First-principles data

## Cs2LiTiSb2 (Ibam)
r2SCAN+rVV10 results
mean electron effective mass: 1.20 m_e

## Zr2TiPt (P4/mmm)
r²SCAN results
absorption of a small sphere in water (400 to 700 nm): 18 μm²/μm³
absorption of a small sphere in water (700 to 1350 nm): 4.2 μm²/μm³

## Y4Si7 (Pmm2)
r²SCAN results
interband ε2 (0.5 eV): 79
interband ε2 (0.75 eV): 50
interband ε2 (1 eV): 38
interband ε2 (1.25 eV): 33
interband ε2 (1.5 eV): 26
interband ε2 (2 eV): 21

## C8H9N3S (P21)
r2SCAN+rVV10 shifted to the HSE06 gap results
onset of direct absorption at 1 per μm: 4.47 eV
calculated onset above band gap: 0.04 eV
onset of direct absorption at 10 per μm: 4.48 eV
direct absorption at 589 nm: 0.00 per μm
efficiency of an ideal solar cell 0.5 μm thick by direct absorption: 0.0 %

## YCoZn (C2/m)
r²SCAN results
formation energy: -0.2 eV/atom

## Ba3MgU2O9 (P-3m1)
r2SCAN+U results
electron mass (in the ab plane): 3.4 m_e
electron mass (along c): 27 m_e

## MgPt9Ga2 (P4/mmm)
r²SCAN results
colour CIELAB (L*): 83
colour CIELAB (a*): -4
colour CIELAB (b*): -2
colour CIELAB (C*): 4

## SrAgScTe3 (Cmcm)
r2SCAN+rVV10 results
field gradient Vzz (Ag): 2.05 ×10²¹ V/m²
field gradient's asymmetry (Ag): 0.30
field gradient Vzz (Sr): -1.60 ×10²¹ V/m²
field gradient's asymmetry (Sr): 0.34
quadrupole coupling size (Sr): 11.8 MHz
highest NQR line (Sr): 1.94 MHz

## La2PtZn4Ge3 (P-4m2)
r²SCAN results
interband ε2 (3 eV): 17
interband ε2 (5 eV): 8.4

## CaBi2NiO6 (P21/c)
r2SCAN+U results
distance to the next valence band: 0.00 eV

## Sc3CrC3 (Cmcm)
r²SCAN results
field gradient Vzz (Cr): -9.49 ×10²¹ V/m²
field gradient's asymmetry (Cr): 0.93
quadrupole coupling size (Cr): 34.4 MHz
highest NQR line (Cr): 19.5 MHz

## Ba3CaTi2O8 (P-3m1)
r²SCAN results
mean Bader basin volume (Ba): 24.7 Å³
mean Bader basin volume (Ca): 11.0 Å³
mean Bader basin volume (Ti): 8.1 Å³
mean Bader basin volume (O): 16.5 Å³

## NH4Mg(HSO4)(SO4)·2H2O (P-1)
r2SCAN+rVV10 shifted to the HSE06 gap results
refractive index at 589 nm (at 34° from c): 1.54
refractive index at 589 nm (at 52° from b): 1.54
refractive index at 589 nm (at 30° from a): 1.56

## ZrTi2Ge (Cmcm)
r²SCAN results
states at the Fermi level per eV per atom of its element (Zr 4d): 0.72
states at the Fermi level per eV per atom of its element (Ti 3d): 0.84
states at the Fermi level per eV per atom of its element (Ge 4s): 0.007
states at the Fermi level per eV per atom of its element (Ge 4p): 0.11

## Ta2Ga5 (P4/mbm)
r²SCAN results
states at the Fermi level: 0.33 per eV per atom

## Zr2IrPt3Si4 (P-4m2)
r²SCAN results
bulk modulus: 205 GPa